First-principles data

Compound & System & Theory & Remark & E$_{form}$,min + E$_{mig}$ (long-range), charge +2 [eV] \\
\hline
V_O defect in amorphous InGaZnO$_4$ generated with a cooling rate of 270 K/ps & model 5 (168 atoms/cell), Fermi level at E$_C$, reservoir ½O$_2$ & DD-PBE0 & a learned potential made the glass; not checked against measurements; corrected for the glass's own relaxation; a lower path may be missing & 4.33 \\